{"formula": "trinickel silicide (Ni3Si)", "sg": "Pm-3m", "xc": "PBEsol + Boltzmann transport", "remark": "the same calculation in r2SCAN missed its lab check", "phonon-limited resistivity at 295 K [μΩ cm]": 34.7, "phonon-limited resistivity at 373 K [μΩ cm]": 41.0, "phonon-limited resistivity at 673 K [μΩ cm]": 56.6}
{"formula": "gaseous CuI2", "case": "name: copper diiodide", "xc": "r2SCAN-D4//ωB97X-D3(BJ)", "remark": "the double hybrid and the other functionals disagree; includes a large, rough spin-orbit shift", "vertical ionization energy [eV]": 8.82}
{"formula": "CCHC(C)CH(C)O* dissociation into CCHC(C)CHO* and C* on Ru(10-11)", "xc": "RPBE//rev-vdW-DF2", "remark": "not checked against measurements", "reaction energy (each species adsorbed separately) [eV]": -1.21}
{"formula": "gas-phase reaction ZnCl(NEt2) → Zn(NEt2) + Cl", "xc": "a collision-limit estimate on ωB97M(2)//PBE0-D3(BJ)", "remark": "not checked against measurements", "log10 of an upper bound on the high-pressure rate constant in s⁻¹ (200 °C)": -33.0, "log10 of an upper bound on the high-pressure rate constant in s⁻¹ (300 °C)": -24.2, "log10 of an upper bound on the high-pressure rate constant in s⁻¹ (400 °C)": -18.0}